First-principles data

| Compound | Symmetry | System | Method | Remark | Result |
|---|---|---|---|---|---|
| Co | No. 225 | H_i migration, ferromagnetic, tunneling neglected, p(H2) = 1 bar, assuming a dilute solution and no compound formation | r2SCAN + harmonic transition-state theory on rescaled RPBE geometries and vibrations | the same calculation in RPBE missed its lab check on activation energies; this functional tends to overestimate metals' moments | base-10 logarithm of the permeability in atoms per meter per second at 100 °C 6.1; base-10 logarithm of the permeability in atoms per meter per second at 400 °C 12.0; base-10 logarithm of the permeability in atoms per meter per second at 800 °C 14.8 |
| bare Ir(111) surface | - | C atom (bonded to H, 2 C and Ru, and to Ir of the surface) of intact adsorbed Ru(EtCp)2, adsorbed at a surface density of 0.98 × 10¹⁴ per cm² | RPBE ΔSCF on r2SCAN+rVV10 geometries | not checked against measurements; partly dissociated, with a bond stretched by over 18%; at best metastable, as a reacted form is lower | C 1s XPS chemical shift vs. C bonded to H, 2 C and Ru in the free Ru(EtCp)2 molecule (non-hydrogen neighbours at 1.43, 1.43 and 2.18 Å), after addition of the work function of the adsorbate-free surface 0.64 eV |
| NiAl | No. 221 | N_i migration, P_NH3 = P_H2 = 1 bar, hypothetical dilute solution with compound formation suppressed | RPBE + harmonic transition-state theory on rescaled r2SCAN geometries and vibrations | not checked against measurements | base-10 logarithm of the permeability in atoms per meter per second at 100 °C -12.7; base-10 logarithm of the permeability in atoms per meter per second at 400 °C 3.6; base-10 logarithm of the permeability in atoms per meter per second at 800 °C 11.3 |
| initially bare anatase TiO2(101), after replacing 0.9 O per nm² by S | - | 1.16 nm^2 surface supercell | r2SCAN+rVV10 | - | shift of the vacuum level from the unmodified surface, relative to the potential deep in the slab 0.18 eV |
| calcium- and vanadium-codoped wurtzite AlN, with 33.3% and 16.7% of cation sites occupied, respectively | - | stress-free, Al24Ca16V8N48 SQS supercell, one configuration | r2SCAN+rVV10 | - | effective coordination of N atoms 2.8; mean bond distance of N to its bonded neighbours 1.891 angstrom |
| amorphous Si2N2O with 1.7 NH2/nm², 3.4 OH/nm² and 3.4 NH/nm² | - | band of the rock of NH2 bonded to Si (mixed with the motion of the slab's own bonds; the higher in wavenumber of 2 such; one mode per cell), supercell cross-section 1.2 nm² | rev-vdW-DF2 | such values missed their lab check in r2SCAN+rVV10; one small patch, and a learned potential made the glass | band position (harmonic approximation) 875 cm⁻¹ |
| an O vacancy with added 2 H near the interface of Al2O3 on Si(001) | - | 0.2 Å into the amorphous Al2O3 from interface 1, the upper (001) face of Si against Al2O3 | r²SCAN | one site in one model; not checked against measurements | defect passivation energy with chemical potentials set by H2 molecules (Fermi energy at Si midgap, negative if exothermic) -0.38 eV |
| hydrogenated amorphous SiCN with 39 atomic percent hydrogen (simulated as Si36N22C28H54) | - | one triplet O2 molecule, at one supercell's bottleneck, with a closest O–H contact of 2.09 Å and its centre 2.02 Å from the nearest atom of the empty host | r2SCAN on r2SCAN+rVV10 geometries | not checked against measurements; the glass is a bond-switching model; the search can miss sites where the gas takes an electron or reacts | E_a for permeation (highest transition state on the easiest route through the glass vs. the free gas) 0.44 eV; diffusion activation energy E_D (maximum along the most favourable pathway through the glass, measured from the most stable site) 0.42 eV |